First-principles data

| Formula | Method | Remark | Result |
|---|---|---|---|
| single Cu adatom at an A-type step on Cu(111) with Ru in every other edge site | transition-state theory on r2SCAN+rVV10 with PBEsol's prefactor | this method missed its lab check on barriers; the added element's arrangement is assumed | rate per path of hopping on the terrace (25 °C) 4.3e+10 s⁻¹; rate per path of hopping on the terrace (100 °C) 9.3e+10 s⁻¹ |
| a single Rh adatom at a B step (with a triangular microfacet) of Ru(0001) | transition-state theory on r2SCAN+rVV10 with PBEsol's prefactor | this method missed its lab check on barriers; the program warned about an electronic state; the slab's magnetism may be an artefact | rate per path of hopping on the terrace (25 °C) 25000 s⁻¹; rate per path of hopping on the terrace (100 °C) 1.1e+06 s⁻¹; rate per path of hopping on the terrace (250 °C) 8e+07 s⁻¹; rate per path of hopping on the terrace (400 °C) 8.7e+08 s⁻¹ |